{"formula": "Mg3O4Zn", "sg": "P4/mmm", "xc": "LDA", "VRH shear modulus G [GPa]": 118.9, "E_VRH [GPa]": 291.5, "energy per atom referenced to the R-3m structure [meV atom⁻¹]": -2.30, "polycrystalline transverse sound velocity [km s⁻¹]": 5.081, "elastic-constant Debye temperature TD [K]": 801.7}
{"formula": "AgFe3", "sg": "Pm-3m", "xc": "EAM (force field)", "VRH shear modulus G [GPa]": 42.30, "E_VRH [GPa]": 112.8, "elastic stiffness constant C11 [GPa]": 144.1, "elastic stiffness constant C12 [GPa]": 96.62, "elastic stiffness constant C44 [GPa]": 62.26, "VRH Poisson's ratio": 0.333}